Task: estimate the r2SCAN meta-GGA result for La3Au2 (I4/mmm).
Answer: DOS at EF 0.89 per eV per atom

Q: What does r2SCAN meta-GGA give for tetragonal Ge4 La2 Pt3 Sc1 (P4̄m2)?
A: The DOS at EF is 0.39 per eV per atom.

Q: What does r2SCAN meta-GGA give for tetragonal ordered In₀.₂Ga₀.₄Al₀.₄ (P4/mbm)?
A: The DOS at EF is 0.39 per eV per atom.

Task: estimate the r2SCAN meta-GGA result for Ca3Zn2Al9 (Immm).
Answer: DOS at EF 0.31 per eV per atom

Q: What does r2SCAN meta-GGA give for monoclinic Ga2 Rh8 V1 (C2/m)?
A: The DOS at EF is 0.79 per eV per atom.

Task: estimate the r2SCAN meta-GGA result for orthorhombic Pt2 S2 Y7 (Imm2).
Answer: DOS at EF 0.71 per eV per atom

Q: What does r2SCAN meta-GGA give for hexagonal Mn3 Ni1 Sc2 (P6₃/mmc)?
A: The DOS at EF is 0.82 per eV per atom.

Q: What does r2SCAN meta-GGA give for rhombohedral Ga3 Ru1 Sc2 (R3̄m)?
A: The DOS at EF is 0.61 per eV per atom.

Q: What does r2SCAN meta-GGA give for tetragonal Li1 Pt1 Th1 (P4/nmm)?
A: The DOS at EF is 0.39 per eV per atom.

Task: estimate the r2SCAN meta-GGA result for Sc6VBi2 (P-62m).
Answer: DOS at EF 0.60 per eV per atom

Task: estimate the r2SCAN meta-GGA result for Ni12InSb3 (P4/mmm).
Answer: DOS at EF 0.53 per eV per atom

Task: estimate the r2SCAN meta-GGA result for HfCuGe (Pnma).
Answer: DOS at EF 0.40 per eV per atom

Task: estimate the r²SCAN+rVV10 result for Ca6AlSb2 (P-62m).
Answer: DOS at EF 0.34 per eV per atom

Q: What does r2SCAN meta-GGA give for CaScAu4Al2 (R-3m)?
A: The DOS at EF is 0.38 per eV per atom.

Task: estimate the r2SCAN meta-GGA result for monoclinic Bi1 Hf1 Nb1 (C2/m).
Answer: DOS at EF 0.70 per eV per atom

Q: What does r2SCAN meta-GGA give for tetragonal Ca2 Ga1 Pd5 Zn2 (P4/mbm)?
A: The DOS at EF is 0.30 per eV per atom.

Q: What does r2SCAN meta-GGA give for hexagonal Al1 Ca1 Pd1 (P6̄2m)?
A: The DOS at EF is 0.48 per eV per atom.

Task: estimate the r2SCAN meta-GGA result for tetragonal Co5 Ta1 V2 (I4/mmm).
Answer: DOS at EF 0.74 per eV per atom

Task: estimate the r2SCAN meta-GGA result for hexagonal Ho1 Mn6 Sn6 (P6/mmm).
Answer: DOS at EF 0.52 per eV per atom

Q: What does r2SCAN meta-GGA give for orthorhombic Ni1 Pd1 V1 (Pmmm)?
A: The DOS at EF is 0.70 per eV per atom.

Task: estimate the r2SCAN meta-GGA result for Hf4Mn3Rh (P2/m).
Answer: DOS at EF 0.76 per eV per atom

Q: What does r2SCAN meta-GGA give for tetragonal Cu2 Ge4 Nb1 Ti1 (P4mm)?
A: The DOS at EF is 0.20 per eV per atom.

Q: What does r2SCAN meta-GGA give for hexagonal Al2 La1 Pt3 (P6/mmm)?
A: The DOS at EF is 0.31 per eV per atom.

Q: What does r2SCAN meta-GGA give for Rh4Ga3Ge (P4/mmm)?
A: The DOS at EF is 0.35 per eV per atom.